Calculations on the aqueous cleavage of the Si-Ge bond of Si(OH)3-Ge(SiH3)3 (a cluster model of SiGe) by HF (3 further explicit waters, etchant at 1 mol/L, associative path) with PBE0-D3(BJ)/SMD//B3LYP-D4 (remark: this method missed its lab check; ωB97M-V's barriers for Ge and SiGe are far above those from measured etch rates) yield an effective activation Gibbs energy at 25 °C (maximum rise above the lowest preceding minimum, reactants included) of 56.8 kJ mol⁻¹ and a log10 of the reaction rate per bond in 1/s from the Eyring equation at 25 °C with 1 M etchant of 2.8.
With PBE0-D3(BJ)/SMD//B3LYP-D4, we obtain for the aqueous oxidation of the Si-Si bond of SiH2-Si on an edge of a ten-atom cage cut from silicon and capped with H, as on a (100) face (a cluster model of silicon) by peracetic acid with HF (3 further explicit waters, etchant at 1 mol/L, its parts already together, multistep oxidation) (remark: this method missed its lab check) an effective activation Gibbs energy at 25 °C (maximum rise above the lowest preceding minimum, reactants included) of 111.0 kJ mol⁻¹ and a log10 of the reaction rate per bond in 1/s from the Eyring equation at 25 °C with the preassociated etchant complex at 1 M of -6.7.
Calculations on the aqueous cleavage of the Si-N bond of SiCl(OH)2-NHSiH3 (a cluster model of nitride with leftover Cl) by H2PO4⁻ (3 further explicit waters, etchant at 1 mol/L, associative path) with ωB97M-V/SMD//B3LYP-D4 (remark: this method missed its lab check; ωB97M-V's Si-N barriers are far below those from measured etch rates) yield an effective activation Gibbs energy at 25 °C (maximum rise above the lowest preceding minimum, reactants included) of 29.6 kJ mol⁻¹, a log10 of the reaction rate per bond in 1/s from the Eyring equation at 25 °C with 1 M etchant of 7.6 and a dilute-limit log k at 25 °C (k = second-order Eyring rate constant per bond in M⁻¹ s⁻¹) of 7.7.
With LC-ωPBE-D3(BJ)/SMD//B3LYP-D4, we obtain for the reaction in water of the OH⁻ anion with the silicon nitride model compound Si(NH2)2(OH)-NHSiH3 to break the Si–N bond (2 further explicit waters, etchant at 1 mol/L, associative path) (remark: this method missed its lab check; ωB97M-V's Si-N barriers are far below those from measured etch rates) an effective activation Gibbs energy at 25 °C (maximum rise above the lowest preceding minimum, reactants included) of 65.4 kJ mol⁻¹ and a log10 of the reaction rate per bond in 1/s from the Eyring equation at 25 °C with 1 M etchant of 1.3.
With ωB97M-V/SMD//B3LYP-D4, we obtain for the aqueous WO2(OH)-OWO2OH + H2O2 reaction (W–O cleaved, etchant O–O bond preserved, WO3 cluster model) (3 further explicit waters, etchant at 1 mol/L, an alternative to the lowest path found, a path on which the metal first binds the new group) (remark: this method missed its lab check; the metal has fewer neighbors than in many solids, so may react far more easily than its film; the metal may hold too few waters; ωB97M-V's barriers on metals are below measured ones; forms with a further bridge, which can be much lower, were left out) an effective activation Gibbs energy at 25 °C (maximum rise above the lowest preceding minimum, reactants included) of 66.3 kJ mol⁻¹.
Calculations on hydrolytic cleavage of the silicon–nitrogen bond of the SiCN model compound SiF3-N(CH3)SiH3 by H3O⁺ in aqueous acid (3 further explicit waters, etchant at 1 mol/L, associative path) with PBE0-D3(BJ)/SMD//B3LYP-D4 (remark: this method missed its lab check; ωB97M-V's Si-N barriers are far below those from measured etch rates) yield an effective activation Gibbs energy at 25 °C (maximum rise above the lowest preceding minimum, reactants included) of 60.2 kJ mol⁻¹ and a log10 of the reaction rate per bond in 1/s from the Eyring equation at 25 °C with 1 M etchant of 2.2.
Calculations on Si-O bond rupture in the Si(CH2CH2CF3)(OH)2-OSiH3 model cluster by water in aqueous solution, representing a low-k film or a silane monolayer (3 further explicit waters, in pure water, an alternative to the lowest path found, associative path) with ωB97M-V/C-PCM//B3LYP-D4 (remark: this method missed its lab check) yield an effective activation Gibbs energy at 25 °C (maximum rise above the lowest preceding minimum, reactants included) of 109.3 kJ mol⁻¹.
With PBE0-D3(BJ)/SMD//B3LYP-D4, we obtain for the SiH2(GeH3)-GeH3 + H2O2 reaction in water (Si–Ge bond oxidation, cluster model of SiGe) (1 further explicit water, etchant at 1 mol/L, an alternative to the lowest path found, multistep oxidation) (remark: this method missed its lab check; ωB97M-V's barriers for Ge and SiGe are far above those from measured etch rates) an effective activation Gibbs energy at 25 °C (maximum rise above the lowest preceding minimum, reactants included) of 146.5 kJ mol⁻¹.
Calculations on the Zn(OH)(H2O)2-TeH + H2O2 reaction in water (Zn–Te bond oxidation, cluster model of ZnTe) (3 further explicit waters, etchant at 1 mol/L, an alternative to the lowest path found, one-step oxidation) with ωB97M-V/SMD//B3LYP-D4 (remark: this method missed its lab check; probably too high, as this functional overestimates saddles with a long O-O bond; the metal has fewer neighbors than in many solids, so may react far more easily than its film; the metal may hold too few waters; ωB97M-V's barriers on metals are below measured ones) yield an effective activation Gibbs energy at 25 °C (maximum rise above the lowest preceding minimum, reactants included) of 105.3 kJ mol⁻¹.
Calculations on HF attack on a GaCl2(H2O)-OGa(OH)2(H2O) cluster representing Ga2O3 with Ga–O bond rupture in aqueous medium (3 further explicit waters, etchant at 1 mol/L, a path on which the metal first binds the new group) with PBE0-D3(BJ)/SMD//B3LYP-D4 (remark: this method missed its lab check; the metal has fewer neighbors than in many solids, so may react far more easily than its film; the metal may hold too few waters; ωB97M-V's barriers on metals are below measured ones; forms with a further bridge, which can be much lower, were left out) yield an effective activation Gibbs energy at 25 °C (maximum rise above the lowest preceding minimum, reactants included) of 36.4 kJ mol⁻¹ and a log10 of the reaction rate per bond in 1/s from the Eyring equation at 25 °C with 1 M etchant of 6.4.
With r2SCAN-D4/SMD//B3LYP-D4, we obtain for the Si-Si bond oxidation of SiH(OSiH3)(SiH3)-SiH3 (cluster model of silicon's native oxide) by H2O2 with HF in aqueous solution (3 further explicit waters, etchant at 1 mol/L, its parts already together, multistep oxidation) (remark: this method missed its lab check) an effective activation Gibbs energy at 25 °C (maximum rise above the lowest preceding minimum, reactants included) of 67.9 kJ mol⁻¹ and a log10 of the reaction rate per bond in 1/s from the Eyring equation at 25 °C with the preassociated etchant complex at 1 M of 0.9.
Calculations on the wet-etch step in which aqueous OH⁻ breaks the Mo-O bond of the MoO3 cluster model MoO2(OH)-OMoO2OH (2 further explicit waters, etchant at 1 mol/L, hydrolysis) with LC-ωPBE-D3(BJ)/SMD//B3LYP-D4 (remark: this method missed its lab check; the metal has fewer neighbors than in many solids, so may react far more easily than its film; the metal may hold too few waters; ωB97M-V's barriers on metals are below measured ones; forms with a further bridge, which can be much lower, were left out) yield an effective activation Gibbs energy at 25 °C (maximum rise above the lowest preceding minimum, reactants included) of 28.7 kJ mol⁻¹ and a log10 of the reaction rate per bond in 1/s from the Eyring equation at 25 °C with 1 M etchant of 7.8.